We ran r2SCAN on MgZrN₂ [I4₁/amd] and found that its K_0 is 199 GPa.